Simulation summary

PET-OMat-S (machine-learned potential) predicts that ordered MnS₀.₅Te₀.₅ (space group No. 166) (uniaxial strain ε = +1.2% along [0001]) has an energy relative to the unstrained cell of 0.865 meV/atom and a uniaxial stress, positive in tension of 1.257 GPa.
PBEsol gives ScZnAlO4 (space group R3m) (-3% biaxial strain in the (0001) plane) an energy relative to the unstrained cell of 20.64 meV/atom and a mean in-plane stress, positive in tension of -10.80 GPa.
PET-OMAD-S (machine-learned potential) gives a sheet of Bi₃Sb₃Se₂STe₆ (in-plane uniaxial ε = +1.5%, ⊥ shortest lattice translation) an energy relative to the unstrained cell of 0.790 meV/atom and a uniaxial stress, positive in tension of 0.545 N/m.
PBE predicts that a sheet of ordered WS₁.₅Se₀.₅ (uniaxial Δa/a_0 = +2%, with a the shortest lattice vector) has an energy relative to the unstrained cell of 4.477 meV/atom and a uniaxial stress, positive in tension of 2.448 N/m.
MACE-MPA-0 (machine-learned potential) gives Co2CrFe3O8 (space group R-3m) (+1.5% biaxial strain in the (0001) plane) an energy relative to the unstrained cell of 4.574 meV/atom and a mean in-plane stress, positive in tension of 4.399 GPa.
vdW-DF2 gives 3R-MoSSe (space group R3m) (+3% uniaxial strain along [11-20], other dimensions held) an energy relative to the unstrained cell of 8.687 meV/atom and a uniaxial stress, positive in tension of 4.061 GPa.
Stillinger-Weber (force field) gives a sheet of WS₂ (biaxial strain ε_∥ = +1.5%) an energy relative to the unstrained cell of 5.977 meV/atom and a mean in-plane stress, positive in tension of 2.186 N/m.
PET-OMat-S (machine-learned potential) gives TiSn₃S₄Te₄ (space group No. 160) (-2.4% equibiaxial strain in (0001), other strain components zero) an energy relative to the unstrained cell of 7.003 meV/atom and a mean in-plane stress, positive in tension of -1.748 GPa.
PBEsol predicts that HfZrO4 (space group Cmmm) (+3% biaxial strain in the (001) plane) has an energy relative to the unstrained cell of 23.53 meV/atom and a mean in-plane stress, positive in tension of 9.908 GPa.
SevenNet-0 (machine-learned potential) predicts that FeCoB2 (space group Pmn21) (-0.5% biaxial strain in the (010) plane) has an energy relative to the unstrained cell of 0.423 meV/atom and a mean in-plane stress, positive in tension of -1.734 GPa.
PBE predicts that tetragonal PbTiO₃ (uniaxial strain ε = -1.2% along [100]) has an energy relative to the unstrained cell of 0.730 meV/atom and a uniaxial stress, positive in tension of -1.417 GPa.
PBEsol predicts that W7Nb (space group P-4m2) (-0.8% uniaxial strain along [100]) has an energy relative to the unstrained cell of 2.008 meV/atom and a uniaxial stress, positive in tension of -4.392 GPa.
PBE predicts that B1 RbF (-3% equibiaxial strain in (110), other strain components zero) has an energy relative to the unstrained cell of 8.395 meV/atom and a mean in-plane stress, positive in tension of -2.037 GPa.
PBE gives Ga4AsPSb2 (space group P-4m2) (+2.25% shear strain between [110] and [001]) an energy relative to the unstrained cell of 1.677 meV/atom and a shear stress of 0.923 GPa.
PBE+D3(BJ) predicts that In₂S₃ (space group No. 166) (biaxially strained by -1.5% in the (0001) plane) has an energy relative to the unstrained cell of 4.594 meV/atom and a mean in-plane stress, positive in tension of -2.214 GPa.
PBE predicts that Ti₃TaNb₄Ru₈ (space group No. 99) (biaxially strained by +1% in the (100) plane) (remark: doubtful) has an energy relative to the unstrained cell of 3.336 meV/atom.